First-principles data

## monoclinic AuGe2S2 in C2/m, #12
HSE06 results
theoretical band-gap energy (incl. SOC): 0.00 eV

## orthorhombic TaRu3 in Imm2, #44
r2SCAN results
theoretical band-gap energy (incl. SOC): 0.00 eV

## Ra2NiTaO6 in Fm-3m
r²SCAN+U results
theoretical band-gap energy (incl. SOC): 0.00 eV

## Zr5P2Te4 in R-3m
HSE06 results
theoretical band-gap energy (incl. SOC): 0.00 eV

## tetragonal Rb4FeSbCl12 in P4/mmm, #123
r²SCAN+U+rVV10 results
theoretical band-gap energy (incl. SOC): 1.00 eV

## monoclinic Pd4BiP in P2_1/m, #11
HSE06 results
theoretical band-gap energy (incl. SOC): 0.00 eV

## orthorhombic CaMgPt2Ga4 in Amm2, #38
r2SCAN results
theoretical band-gap energy (incl. SOC): 0.00 eV

## rhombohedral SrPt2CuGa4 in R-3m, #166
r2SCAN results
theoretical band-gap energy (incl. SOC): 0.00 eV

## V2IrGa in Immm
r2SCAN results
theoretical band-gap energy (incl. SOC): 0.00 eV

## monoclinic Sc5Te in Cm, #8
r2SCAN results
theoretical band-gap energy (incl. SOC): 0.00 eV

## Ba3Zn2Bi2Sb2 in C2/m
HSE06 results
theoretical band-gap energy (incl. SOC): 0.00 eV

## orthorhombic Au14InSb in Amm2, #38
r2SCAN results
theoretical band-gap energy (incl. SOC): 0.00 eV

## orthorhombic Y3Pt2Ag in Cmmm, #65
r2SCAN results
theoretical band-gap energy (incl. SOC): 0.00 eV

## CeIr2Si in I41/amd
r2SCAN results
theoretical band-gap energy (incl. SOC): 0.00 eV

## tetragonal Ca2Pd4Sn3As in P-4m2, #115
r2SCAN results
theoretical band-gap energy (incl. SOC): 0.00 eV

## rhombohedral ordered ScTe0.5S0.5 in R3m, #160
HSE06 results
theoretical band-gap energy (incl. SOC): 0.00 eV

## monoclinic Th3B2C3 in P2/m, #10
r2SCAN results
theoretical band-gap energy (incl. SOC): 0.00 eV

## tetragonal Ba2PtZn3Sn4 in P-4m2, #115
r2SCAN results
theoretical band-gap energy (incl. SOC): 0.00 eV

## rhombohedral SrMgAgAu in R3m, #160
r2SCAN results
theoretical band-gap energy (incl. SOC): 0.00 eV

## cubic Rh3Sn in Pm-3m, #221
r2SCAN results
theoretical band-gap energy (incl. SOC): 0.00 eV

## monoclinic Sn6Te3SeS2 in C2/m, #12
HSE06 results
theoretical band-gap energy (incl. SOC): 0.08 eV

## monoclinic Mo4Rh3Pt2 in C2/m, #12
r2SCAN results
theoretical band-gap energy (incl. SOC): 0.00 eV

## Ca4IrAu in C2/c
r2SCAN results
theoretical band-gap energy (incl. SOC): 0.00 eV

## cubic ZnInBi in F-43m, #216
HSE06 results
theoretical band-gap energy (incl. SOC): 0.00 eV

## Mg5AuZn4 in P4/mmm
r2SCAN results
theoretical band-gap energy (incl. SOC): 0.00 eV

## Tl3CeMn2Se6 in C2/m
r²SCAN+rVV10 results
theoretical band-gap energy (incl. SOC): 0.00 eV

## NiPtSnO6 in P42nm
r²SCAN+U results
theoretical band-gap energy (incl. SOC): 0.00 eV

## HfTiCo2Ir2Zn2 in P-4m2
r2SCAN results
theoretical band-gap energy (incl. SOC): 0.00 eV

## Sc6Ir5Ga in Immm
r2SCAN results
theoretical band-gap energy (incl. SOC): 0.00 eV

## rhombohedral LiUS2 in R-3m, #166
r2SCAN results
theoretical band-gap energy (incl. SOC): 0.08 eV

## monoclinic BaSrSb2As2 in Pm, #6
HSE06 results
theoretical band-gap energy (incl. SOC): 0.00 eV

## orthorhombic PuCdBiSb in Pmmm, #47
r²SCAN+rVV10 results
theoretical band-gap energy (incl. SOC): 0.00 eV